Calculated properties

gas-phase reaction V(O)H3 → V(O)H2 + H by PBE0-D3(BJ) → reactant V-H distance to the leaving group 1.628 Å, Wiberg-Mayer bond order to the leaving group (total) 0.87, relaxed bond force constant k_relaxed for the bond that dissociates 201 N/m, Q_Bader(L), L = leaving ligand, reactant geometry -0.38 e, vertical electronic dissociation energy (unrelaxed fragments) 213 kJ/mol